We ran r²SCAN on a Zn atom (bonded to 5 O; to 4 O without the defect; 2.56 Å from the defect) at interstitial H (charge +1; as a hydroxyl; nearest metals Zn at 2.2 Å, Ga at 2.4 Å, Zn at 2.6 Å, Zn at 2.7 Å and In at 2.7 Å) in a-InGaZnO4 (cooling rate 270 K/ps) (remark: not checked against measurements; a learned potential made the glass; without the cell's charged background, about 0.2 eV higher per unit of positive charge; with the core hole its sign may differ) and found that its initial-state ΔBE(Zn 1s) vs. the Zn mean in the defect-free film is -0.02 eV and its Zn 1s binding energy shift in the initial-state approximation, relative to the same atom without the defect is -0.09 eV.